First-principles data

PET-OMAD-S (machine-learned potential) predicts that the (001) facet of CdAl5 intermetallic [P2/m, No. 10] (d_slab = 21.6 Å) has a surface energy γ of 0.93 J/m^2.
GGA-PBE gives orthorhombic SnAg3 (100) (d_slab = 4.9 Å) a surface energy γ of 0.59 J/m^2.
PET-OMat-S (machine-learned potential) gives Ge2SeTe (010) [Cm, No. 8] (d_slab = 10.1 Å) a surface energy γ of 0.33 J/m^2.
PET-OMat-S (machine-learned potential) gives the (11-20) facet of hafnium molybdenum nitride (HfMoN2) [P-6m2, No. 187] (d_slab = 8.9 Å) a surface energy γ of 1.81 J/m^2.
r²SCAN gives the (100) surface of Li2GeO3 [Cmc21] (4.8 Å film) a surface energy γ of 0.67 J/m^2.
MACE-MPA-0 (machine-learned potential) predicts that the (010) surface of TaW [Imma] (9.1 Å film) has a surface energy γ of 2.90 J/m^2.
GGA-PBEsol predicts that the (110) facet of lithium vanadium fluoride (LiVF4) [I41/a, No. 88] (d_slab = 3.4 Å) has a surface energy γ of 0.06 J/m^2.
GGA-PBEsol predicts that the (100) facet of zirconium titanium platinum silicide (ZrTiPt2Si2) [Pmn21, No. 31] (d_slab = 5.8 Å) has a surface energy γ of 2.48 J/m^2.
GGA-PBEsol predicts that the (110) facet of lanthanum nickel silicide (LaNiSi) [I41md, No. 109] (d_slab = 4.4 Å) (remark: doubtful: it includes the strain energy of another functional's geometry) has a surface energy γ of 1.33 J/m^2.
PET-OMat-S (machine-learned potential) gives the (010) facet of platinum nickel silicide (Pt5NiSi3) [Amm2, No. 38] (d_slab = 11.3 Å) a surface energy γ of 1.38 J/m^2.
LDA gives the (11-20) facet of palladium nickel silicide (PdNiSi) [P3m1, No. 156] (d_slab = 4.0 Å) (remark: doubtful: it includes the strain energy of another functional's geometry) a surface energy γ of 2.02 J/m^2.
PBE+U gives CuBiSeO (100) [P4/nmm, No. 129] (d_slab = 5.9 Å) (remark: doubtful: it includes the strain energy of another functional's geometry) a surface energy γ of 0.53 J/m^2.
LDA gives the (001) facet of zirconium titanium nitride (ZrTi2N3) [Immm, No. 71] (d_slab = 18.6 Å) (remark: doubtful: it includes the strain energy of another functional's geometry) a surface energy γ of 3.17 J/m^2.
GGA-PBEsol predicts that Pt2LaGeSi (100) [P4/nmm, No. 129] (d_slab = 8.7 Å) (remark: doubtful: it includes the strain energy of another functional's geometry) has a surface energy γ of 1.33 J/m^2.
GGA-PBEsol predicts that the (010) facet of AuCu4Al5 intermetallic [Cm, No. 8] (d_slab = 4.1 Å) has a surface energy γ of 1.33 J/m^2.
PBE+D3 predicts that ZnCd2S2Se (100) [I-4m2, No. 119] (d_slab = 6.1 Å) (remark: doubtful: it includes the strain energy of another functional's geometry) has a surface energy γ of 0.57 J/m^2.
PET-OMat-S (machine-learned potential) predicts that the (11-20) facet of tungsten molybdenum nitride (WMoN2) [P63/mmc, No. 194] (d_slab = 7.2 Å) has a surface energy γ of 2.24 J/m^2.
SevenNet-l3i5 (machine-learned potential) predicts that WTaGeSi3 (010) [Amm2, No. 38] (d_slab = 6.9 Å) has a surface energy γ of 1.39 J/m^2.
r²SCAN predicts that the (110) facet of titanium zirconium nitride (TiZrN2) [P4/mmm, No. 123] (d_slab = 6.6 Å) has a surface energy γ of 1.46 J/m^2.
WC predicts that the (110) facet of NbBi intermetallic [I41md, No. 109] (d_slab = 5.5 Å) (remark: doubtful: it includes the strain energy of another functional's geometry) has a surface energy γ of 0.36 J/m^2.
LDA gives copper (110) [Fm-3m, No. 225] (d_slab = 8.8 Å) (remark: doubtful: it includes the strain energy of another functional's geometry) a surface energy γ of 2.10 J/m^2. Experiment gives Cu (Fm-3m) a mean surface energy of 1.67 J/m² (solid-vapour, used for boundary data at 1065 C).
vdW-DF-cx predicts that vacancy-ordered double perovskite cesium chlorostannate (110) (d_slab = 3.7 Å) (remark: doubtful: it includes the strain energy of another functional's geometry) has a surface energy γ of 0.24 J/m^2.
GGA-PBEsol gives the (100) facet of InSn intermetallic [C2/m, No. 12] (d_slab = 10.8 Å) a surface energy γ of 0.42 J/m^2.
r²SCAN gives the (110) facet of IrCu intermetallic [P4/mmm, No. 123] (d_slab = 7.5 Å) (remark: doubtful: it includes the strain energy of another functional's geometry) a surface energy γ of 2.29 J/m^2.